DFT results

Pd3PtY2 in R-3m
functional: MACE-MPA-0 (machine-learned potential)
remark: without LO-TO splitting
highest zone-center phonon: 240 cm-1

Ir5Ag in P4/mmm
functional: PET-OMAD-S (machine-learned potential)
remark: without LO-TO splitting
highest zone-center phonon: 204 cm-1

CaPdP in P63/mmc
functional: PBEsol
remark: without LO-TO splitting
highest zone-center phonon: 346 cm-1

W2Mo3Ni in Pmmm
functional: PET-OMat-S (machine-learned potential)
remark: without LO-TO splitting
highest zone-center phonon: 234 cm-1